DFT results

Within PBE+D3(BJ), trigonal Ga₂In₂SSe₃ [No. 156] (-1.5% (0001) biaxial strain, out-of-plane dimension fixed) is found to have a mean distance to the nearest neighbour of 2.523 Å, a shortest distance from Se to its first shell of neighbours of 2.480 Å and a longest distance from Se to its first shell of neighbours of 2.606 Å.
Within HSE06@PBE, monoclinic Cd₂S₃Te₃Zn₄ [No. 8] ((001) in-plane biaxial strain of +3%) is found to have a calculated smallest direct gap of 1.348 eV.
tetragonal BaHf₂O₆Sr [No. 123] ((001) in-plane biaxial strain of -0.5%) was studied in GGA-PBEsol, where its calculated band gap equals 3.70 eV.
Within mBJ, xanthoconite (Ag₃AsS₃) (ε = -3% along [001], all other strain components zero) is found to have a mean electron effective mass of 1.18 m_e.
triclinic LiNa₂Ni₃O₆ [No. 2] ((010) in-plane biaxial strain of -4.5%) was studied in HSE06 hybrid DFT, where its net magnetic moment equals 0.25 μB/atom.
cubic GeMgSr [No. 216] (keeping the CaMgGe lattice) was studied in vdW-DF-cx, where its mean electron effective mass equals 0.34 m_e.
orthorhombic MoO₈Sr₄V [No. 65] was studied in PBE+U, where its calculated gap between filled and empty bands at the mesh's k-points, which can be wider than the band gap (0 if under 0.1 eV) equals 1.02 eV.
Within MACE-MPA-0 (machine-learned potential), TaVN2 [Amm2] (remark: without LO-TO splitting) is found to have a highest zone-center phonon frequency of 511 cm-1.